{"formula": "Hg3AsS4Cl", "sg": "P63mc", "xc": "r2SCAN+rVV10", "net spin moment [μB per atom]": 0.00}
{"formula": "tetragonal TiRuO4", "sg": "I4_1md, no. 109", "xc": "r2SCANh", "maximum magnetic moment on an individual atom [μB]": 1.08, "magnetic polarization J [T]": 0.00, "energy change from FM to the most stable non-FM ordering [meV per magnetic atom]": -130}
{"formula": "hexagonal CoRu7", "sg": "P-6m2, no. 187", "xc": "r2SCAN+DMFT at 600 K with a fixed double counting, paramagnetic", "E_g (DMFT, paramagnetic) [eV]": 0.0, "DMFT mass enhancement 1/Z": 1.21, "DMFT electronic specific heat coefficient per formula unit [mJ/(mol K²)]": 22.9, "max. local √⟨m_z²⟩ (DMFT) [μB]": 1.57, "maximum single-axis long-lived local moment of the paramagnetic phase from DMFT [μB]": 0.20}
{"formula": "Y2Ge2VN5", "sg": "P-421m", "case": "no spin", "xc": "r2SCAN meta-GGA", "formation energy per atom [eV/atom]": -0.94}
{"formula": "monoclinic Ac2NI3", "sg": "C2/m, no. 12", "xc": "vdW-DF-cx", "net spin moment [μB per atom]": 0.00}
{"formula": "orthorhombic ZnSiN2", "xc": "HSE06 hybrid DFT", "calculated band-gap energy [eV]": 4.86}
{"formula": "tetragonal KTi2F7", "sg": "I4/mmm, no. 139", "xc": "r2SCAN+U", "shear modulus of elasticity [GPa]": 34, "modulus of elasticity [GPa]": 84}
{"formula": "tetragonal Fe3O4", "sg": "P4_1, no. 76", "xc": "r2SCAN+U", "shear modulus of elasticity [GPa]": 68, "modulus of elasticity [GPa]": 183, "measured": "Fe3O4 (magnetite, Fd-3m): Young's modulus 219 GPa (mineral average); Fe3O4 (magnetite, inverse spinel, Fd-3m): shear modulus 60.3 GPa (single crystal, Voigt-Reuss-Hill average from single-crystal constants, GHz ultrasonic interferometry)"}
{"formula": "TaCoSi2", "sg": "Immm", "xc": "r2SCAN meta-GGA", "formation energy per atom [eV/atom]": -0.52}
{"formula": "monoclinic PtSnS2", "sg": "Pc, no. 7", "xc": "r2SCAN+rVV10", "average volume per atom [Å3/atom]": 21.2}
{"formula": "rhombohedral RbLiHfTeO6", "sg": "R3, no. 146", "xc": "r2SCAN+rVV10", "average volume per atom [Å3/atom]": 12.7}
{"formula": "triclinic PdSc2O4", "sg": "P-1, no. 2", "xc": "r2SCAN meta-GGA", "theoretical density [g/cc]": 4.93, "decomposition energy ΔE_d (compound minus competing phases) [meV atom⁻¹]": 128, "atomization energy per atom [eV/atom]": 6.15}